First-principles data

formula & symmetry & system & method & theoretical VBM–CBM gap [eV] \\
\hline
Mn4Pd8MgGaBi2 & C2/m, #12 & - & HISS & 0.0 \\
Mg4YSe5 & I4/mmm, #139 & lattice fixed to that of Mg4ScSe5 & MS0 & 0.0 \\